We ran HSE06 on r2SCAN geometries on an O atom (bonded to 1 In, 1 Ga and 1 Zn; 2.56 Å from the defect) at an O vacancy holding two H (charge 0; as two H on metals; the missing O was bonded to 2 In, 1 Ga and 1 Zn; nearest metals Ga at 1.7 Å, Zn at 2.1 Å, In at 2.5 Å, In at 2.8 Å and Ga at 2.9 Å) in a-InGaZnO4 at a low density of 5.53 g/cm³ (remark: such values missed their lab check; a learned potential made the glass) and found that its quadrupole coupling C_Q of ¹⁷O is 6.15 MHz.